| compound | case | functional | remark | ⁷¹Ga NMR quadrupolar coupling parameter C_Q [MHz] | electric-field-gradient (EFG) asymmetry η |
|---|---|---|---|---|---|
| non-crystalline InGaZnO$_4$ | Ga atom (bonded to 5 O; 2.80 Å from the defect) at an O vacancy (charge +2; the missing O was bonded to 2 In, 1 Ga and 1 Zn; nearest metals In at 2.3 Å, Zn at 2.4 Å, In at 2.5 Å, Ga at 2.8 Å and Zn at 3.3 Å) | DFT (r2SCAN) | such values missed their lab check; a learned potential made the glass | 21.5 | 0.23 |